Simulation summary

Cu1 Hf4 Pd1 [Cmmm], neutral vacant Cu site (Va_{Cu}), 36 atoms per supercell, pure elements as reference by r²SCAN+D3(BJ)-ATM -> defect formation energy 1.34 eV
CaGe2P2 [R-3m], neutral Ge interstitial, 35-atom cell by r²SCAN+rVV10 -> largest atomic shift in the host crystal 1.357 Å
Al1 Mn1 Ni1 Ru1 [F-43m] by DFT-PBEsol -> min. optical phonon freq. at Γ (imag. as negative) 207.4 cm-1
Ba1 F1 La1 S2 [P4/nmm] by DFT-PBEsol -> electron effective mass 0.45 m_e
Cu2 O4 Zn1 [Fd-3m] by DFT-r2SCAN -> highest spin moment of any atom 0.952 μB
N3 Ti4 [I4/mmm] by DFT-HSE06 -> DOS within ~0.4 eV of E_F 0.408 states/eV per atom
Ni3 Ru1 Si4 Ti4 [Pm], Bi replacing Si (Bi_{Si}) (site 4 of 4), sublattice concentration 1/8 by SOGGA -> DOS within ~0.4 eV of E_F 0.678 states/eV per atom
AgNiTe2 [R-3m], neutral Ni interstitial, 28-atom cell by r²SCAN+rVV10 -> DOS within ~0.4 eV of E_F 0.547 states/eV per atom